Simulation summary

At the HSE06 on r2SCAN geometries level, an In atom (bonded to 5 O; 3.89 Å from the defect) at an O vacancy holding one H (charge -1; as H on metal; the missing O was bonded to 1 In, 2 Ga and 1 Zn; nearest metals Ga at 1.8 Å, Ga at 2.1 Å, In at 2.3 Å, Zn at 2.4 Å and In at 3.7 Å) in amorphous InGaZnO<sub>4</sub> (a-InGaZnO<sub>4</sub>) (remark: such values missed their lab check, which had only other elements; a learned potential made the glass; metals trap two of the electrons, and in HSE06 such forms are almost never as stable as charge +1) shows a C_Q (e²qQ/h) of ¹¹⁵In of -322 MHz. At the r2SCAN level, Mg on In's site in zinc-blende InP (space group F-43m) (charge -1, atom: P with 1 Mg at 2.51 Å and 3 In at 2.53 Å, 2.5 Å from the defect) shows a ground-state q<sub>Bader</sub>(P) of -1.05 e and a defect-induced change in the Bader charge on phosphorus of -0.23 e. At the a collision-limit estimate on ωB97M-V//PBE0-D3(BJ) level, the gas-phase reaction InHBr2 → InHBr + Br (remark: not checked against measurements) shows an upper-bound log10 k(p→∞) at 200 °C, with k in s⁻¹ of -19.3, an upper-bound log10 k(p→∞) at 300 °C, with k in s⁻¹ of -13.0 and an upper-bound log10 k(p→∞) at 400 °C, with k in s⁻¹ of -8.6. According to transition-state theory on r2SCAN+rVV10, the reaction N-H* + HfCl4 → N-HfCl3* + HCl on (111)-oriented TiN terminated by a full monolayer of NH instead of the next plane of nitrogen (0.93 nm² slab cell, gas phase at 10 Pa) (remark: not checked against measurements) has an activation energy from the local Arrhenius slope for gaseous product desorption at 250 °C of 0.36 eV, a log10 of the product desorption prefactor in s⁻¹ (250 °C) of 14.3 and a log10 of the desorption rate constant of the gaseous product in s⁻¹ at 250 °C of 10.9. According to r2SCAN, Lu/Nb co-substituted Pca2₁ HfO<sub>2</sub> (Lu on 3.12% of cation sites, Nb on 3.12% of cation sites) (zero stress, single Hf<sub>30</sub>LuNbO<sub>64</sub> SQS, single domain, axis 1 ∥ long axis, axis 3 ∥ P (fluorite reference)) (remark: not checked against measurements) has a piezoelectric coefficient d<sub>33</sub> of -1.5 pm/V, a piezoelectric coefficient d<sub>31</sub> of -4.2 pm/V, a piezoelectric coefficient d<sub>32</sub> of -1.7 pm/V, a piezoelectric coefficient d<sub>15</sub> of -3.4 pm/V, a piezoelectric coefficient d<sub>24</sub> of 6.9 pm/V and a clamped-film piezoelectric coefficient d33,f along c of -3.18 pm/V. According to r2SCAN+rVV10, the reaction [C2H3O2]* + Hf(NMe2)4 → NMe2* + [C2H3O2]Hf(NMe2)3* (Hf(NMe2)4 = tetrakis(dimethylamido)hafnium) at a full inhibitor layer of acetic acid (bound by AcOH → C2H3O2* + ½ H2; 7.6 per nm²), less one molecule per cell, on bare Ru(0001) (1.57 nm² cell) has a TS bond length of the reacting Hf–O pair of 2.12 Å, a TS bond length of the reacting Hf–N pair of 2.62 Å and a TS bond length of the reacting N–Ru pair of 2.87 Å. According to HISS, an interstitial O2 molecule in amorphous In-Ga-Zn oxide (In:Ga:Zn = 3:2:1) (at a site beside a void where it rests at charge 0 as a triplet O2 molecule, with O bonded to In at 2.63 Å, and O bonded to no metal, Fermi level at the conduction band minimum, against O2 gas) (remark: a learned potential made the glass; not checked against measurements, and a related check on crystals missed; without dispersion; one site in one model) has a formation energy in charge state 0 of 0.93 eV, a formation energy in charge state -1 of -0.69 eV and a formation energy in charge state -2 of -1.27 eV. According to HSE06 on r2SCAN geometries, an In atom (bonded to 5 O; 2.25 Å from the defect) at an O vacancy (charge +2; the missing O was bonded to 2 In and 1 Ga; nearest metals In at 2.3 Å, Ga at 2.4 Å, In at 2.4 Å, In at 2.7 Å and Ga at 3.5 Å) in In-Ga-Zn oxide (amorphous, 2:1:1 metal atomic ratio) (remark: such values missed their lab check, which had only other elements; a learned potential made the glass; includes a lasting rearrangement of the glass) has a C_Q (e²qQ/h) of ¹¹⁵In of 184 MHz. According to PBEsol on rescaled r2SCAN geometries, Al1 Mo3 (space group Pm-3n, no. 223) (remark: not checked against measurements) has a bulk ballistic G/A along [10-1] (T = 300 K) of 0.485 ×10¹⁵ S/m². According to PBEsol, interstitial N at the 1/2⟨110⟩ edge dislocation in Ir (space group Fm-3m) (Burgers vector 1/2⟨110⟩, line along ⟨112⟩, glide plane (111), one defect per 9.4 Å of line) has a shortest interatomic distance to N in the bulk crystal of 1.89 Å and a q_Löwdin(N), bulk of -0.59 e. According to transition-state theory on r2SCAN-D4//PBE0-D3(BJ), the gas-phase reaction Bi(NMe2)3 + NH3 → Bi(NH2)(NMe2)2 + HNMe2 (remark: not checked against measurements; the barrier from the reactants' complex may be much higher) has a log10 of the rate per molecule in s⁻¹ at a co-reactant partial pressure of 100 Pa and 200 °C of -2.3, a log10 of the rate per molecule in s⁻¹ at a co-reactant partial pressure of 100 Pa and 300 °C of -1.4 and a log10 of the rate per molecule in s⁻¹ at a co-reactant partial pressure of 100 Pa and 400 °C of -0.8. At the rev-vdW-DF2 level, the reaction Pt(MeCp)(CH3)* → Pt(CH3)* + (MeCp)* on Pt(111) shows a platinum-carbon distance in the activated complex (bond being broken) of 2.49 Å, a magnitude of the TS imaginary frequency with the slab atoms held fixed of 90 1/cm, a Q<sub>ads</sub>^TS (Bader, net) of 0.17 e and a zero-point energy contribution to the forward activation barrier of -0.05 eV. At the r2SCAN+rVV10 on rescaled rev-vdW-DF2 geometries level, substitutional Br at a top-layer Si site of the Si-terminated IrSi(011) surface (bromine atom shifts off its nominal site on relaxing, crystal axes b < a < c) (remark: the same calculation in rev-vdW-DF2 missed its lab check on pure metals; reference state: a whole plane shifted sideways, so it may depend on the slab's size) shows an impurity segregation energy, E(this site) − E(same site type 4.5 Å deep) of -3.23 eV. According to detailed balance with unit sticking on rev-vdW-DF2, HCHO on Si-terminated RhSi(011) in the MnP structure, indexed with b < a < c (remark: this method missed its lab check on binding energies) has a log10(k<sub>d</sub>/s⁻¹) for desorption at 200 °C of 0.8, a log10(k<sub>d</sub>/s⁻¹) for desorption at 300 °C of 3.7 and a log10(k<sub>d</sub>/s⁻¹) for desorption at 400 °C of 5.6. At the PBEsol on HSE06 geometries level, the (C<sub>O</sub>–Ge<sub>Si</sub>) defect complex in quartz (SiO<sub>2</sub>) (space group P3<sub>2</sub>21, no. 154) (charge 0, spin 1, about C1 symmetry, nucleus: O with 2 Si at 1.61 to 1.62 Å, 2.75 Å from the atom with the most spin) shows an a<sub>iso</sub>(¹⁷O) of -12.1 MHz, an axial component of the ¹⁷O hyperfine tensor, (A∥ − A<sub>iso</sub>)/2 of -2.55 MHz, a ¹⁷O nuclear quadrupole coupling e²Qq/h of -4.81 MHz and a Voronoi spin population of the atom of 0.040 electrons. According to PBE0-D3(BJ), the gas-phase reaction ZnH(SiH3) → ZnH + SiH3 has an interatomic distance from zinc to the silicon atom of the leaving ligand in the reactant of 2.358 Å, a total Wiberg-Mayer bond order to the leaving ligand of 0.59, a reciprocal of the compliance constant of the bond that breaks of 135 N/m, a q<sub>Bader</sub>(leaving ligand) in the reactant of -0.13 e and a ΔE<sub>elec</sub> for dissociation into unrelaxed fragments of 292 kJ/mol.